Computed values

Crystal & System & Method & Remark & Result \\
\hline
Hf0.5Zr0.5O2:Ti (6.25 cat%) in the monoclinic P21/c phase & on a (111) polar-phase template at -2% epitaxial strain, in its own energetically favored orientation, one Hf15Zr15Ti2O64 quasirandom configuration & r²SCAN+rVV10 & the monoclinic phase is strongly distorted & mean atomic charge of Ti from Bader analysis 2.36 e; mean atomic charge of Hf from Bader analysis 2.72 e; mean atomic charge of Zr from Bader analysis 2.69 e; mean atomic charge of O from Bader analysis -1.34 e \\
Ti-doped orthorhombic Pbcn HfO2 with 6.25% of cation sites doped & zero stress, one Hf30Ti2O64 special quasirandom structure (SQS) & r²SCAN+rVV10 & - & mean atomic charge of Ti from Bader analysis 2.38 e; mean atomic charge of Hf from Bader analysis 2.74 e; mean atomic charge of O from Bader analysis -1.36 e \\